Calculated properties

* MnP-type NiSi (110) twin boundary with Co in place of Ni, with 1.47 solute atoms per square nanometre: RPBE (remark: not checked against measurements; the solute's site lies off the boundary plane) segregation energy at the most favourable site relative to the corresponding bulk NiSi site, negative if bound -0.02 eV